Computed values

formula  space group  case  method  remark  result
PaCl4  I41/amd  -  r²SCAN  -  maximum local spin moment 0.916 Bohr magnetons
orthorhombic Bi₂Cu₂S₄SeSr₂Te  Amm2  -  PET-MAD-S 1.6 (machine-learned potential)  -  highest Γ-point phonon frequency of the simulation cell 258.3 cm^-1
rhombohedral Mg₂MoO₆W  R3  Sb on the Mg site (Sb_Mg) (site 1 of 2), substituted fraction x = 1/8  PBEsol+DMFT  -  maximum dynamically screened moment of a d shell in the paramagnetic state 2.592 Bohr magnetons; max. d-shell μ_inst 2.817 Bohr magnetons
tetragonal GaNiSc₂(110) surface  P4/mmm  thickness t = 6.8 Å  r2SCAN-L  doubtful: it includes the strain energy of another functional's geometry  surface energy per unit area 1.31 J/m^2
Mg2Sc2Ir4B  I4/mmm  (101) surface, 4.7 Å film  HSE06  -  near-Fermi-level density of states (DOS, window half-width ≈ 0.2 eV) 0.369 states/eV per atom
Ca4PtAu  C2/c  -  r²SCAN  -  shortest nearest-neighbor distance 2.928 angstrom
orthorhombic B₄MnNbTa  Imm2  -  PBEsol+DMFT  -  maximum dynamically screened moment of a d shell in the paramagnetic state 1.883 Bohr magnetons; max. d-shell μ_inst 2.514 Bohr magnetons
Ti2WRu  P4/mmm  Pd substituting for Ru, 25% Pd  r²SCAN  -  lattice constant a 3.109 angstrom; c-axis lattice parameter 6.312 angstrom; average nearest-neighbor distance at the 8-coordinate dopant site 2.719 angstrom; atomic volume change ΔΩ/Ω0 0.809 %
tetragonal AgCl₇Cs₂(010) surface  I4/mmm  thickness t = 11.3 Å  PBEsol+D3(BJ)  doubtful: it includes the strain energy of another functional's geometry  surface energy per unit area 0.23 J/m^2
Cd2SnBr6  C2/m  -  PET-MAD-S 1.6+D3(BJ) (machine-learned potential)  -  formation energy per atom -1.14 eV atom⁻¹
hexagonal CoCrGe  P6₃/mmc  Si on the Ge site (Si_Ge), substituted fraction x = 1/12  r²SCAN  -  substitution energy -0.59 eV
triclinic Cl₂Li(100) surface  P-1  thickness t = 17.5 Å  PBEsol  -  surface energy per unit area 0.13 J/m^2
trigonal Cu₇Pd₂  P-31m  -  MACE-MPA-0 (machine-learned potential)  -  modulus of rigidity (Hill average) 53.26 GPa; Hill Young's modulus EH 142.3 GPa; single-crystal elastic constant C11 227.7 GPa; single-crystal elastic constant C12 110.5 GPa; single-crystal elastic constant C13 92.31 GPa; single-crystal elastic constant C33 253.4 GPa
Lu3ScNb4Si4  I4mm  -  PET-MAD-S 1.6 (machine-learned potential)  -  highest Γ-point phonon frequency of the simulation cell 304.9 cm^-1; ΔE_mix vs. P4/nmm ScNbSi and P4/nmm LuNbSi 3.451 meV per atom
orthorhombic Au₄Pd₃Y(010) surface  Immm  thickness t = 10.3 Å  r²SCAN  -  work function Φ 4.41 eV
tetragonal SnTi₂Zn  P4/mmm  neutral Ti vacancy (V_Ti), 32-atom supercell  PBEsol  -  near-Fermi-level density of states (DOS, window half-width ≈ 0.4 eV) 0.835 states/eV per atom